DFT results

Task: estimate the r2SCAN result for an O atom (bonded to 1 In, 1 Ga and 2 Zn at 1.94 to 2.22 Å) in low-density a-InGaZnO4 (ρ = 5.24 g/cm³) (melt-quench model no. 1, without defects) (remark: such values missed their lab check; a learned potential made the glass; the sign means little, as η is near 1).
Answer: nuclear quadrupole coupling constant C_Q of ¹⁷O 2.59 MHz and asymmetry parameter η of the electric field gradient tensor 0.90

Q: What does LAK on r²SCAN geometries give for an O atom (bonded to 1 In, 1 Ga and 1 Zn; 3.86 Å from the defect) at interstitial H (charge +1; as a hydroxyl; nearest metals Ga at 2.4 Å, In at 2.5 Å, Ga at 2.5 Å, Zn at 2.6 Å and Ga at 2.9 Å) in amorphous 2:2:1 indium-gallium-zinc oxide (remark: such values missed their lab check; a learned potential made the glass)?
A: The nuclear quadrupole coupling constant C_Q of ¹⁷O is 4.48 MHz.